Task: estimate the r2SCAN+rVV10 result for the band of the scissor of NH2 bonded to Si (one mode per cell) at the reacting site before the step N-HfCl3* + N2H4 → N-HfCl2(NHNH2)* + HCl (earlier: HfCl4 binds at N-H and loses Cl as HCl) on β-Si₃N₄(0001) covered with NH₂ (6.0 nm⁻²) and NH (6.0 nm⁻²) (simulation cell of 1.5 nm²) (remark: not checked against measurements).
Answer: out-of-plane IR intensity per cell 24 km/mol